DFT results

DFT (r2SCAN) gives intermetallic MoPd3 (space group Pmmn) a bare plasma frequency ω_pl of 4.34 eV, an RMS Fermi velocity of 4.02 ×10⁵ m/s, an interconnect figure of merit ρλ of 11.1 ×10⁻¹⁶ Ω m², an ω_p,min of 2.73 eV, a maximum Drude plasma frequency of 6.31 eV and an electrical resistivity times electron mean free path (ρ·λ) for transport along the best axis of 5.13 ×10⁻¹⁶ Ω m². DFT (r2SCAN) predicts that intermetallic ScMg2Rh (space group Cmcm) has a colour parameter L* of 76, a CIE a* of 2, a b* coordinate in CIELAB colour space of 0.00 and a C*_ab of 2. r2SCAN+rVV10 predicts that CuSbSnTe3 (space group P21/m) has a V_zz(Sb) of -2.96 ×10²¹ V/m², a Sb quadrupolar asymmetry parameter η_Q of 0.18, a magnitude of e²qQ/h at the Sb site of 38.9 MHz and a max. NQR freq. (Sb) of 11.6 MHz. DFT (r2SCAN) predicts that intermetallic La2Ru2Ga (space group C2/c) has a closest Ru–Ga contact distance of 2.60 Å and a closest La–Ru contact distance of 2.63 Å.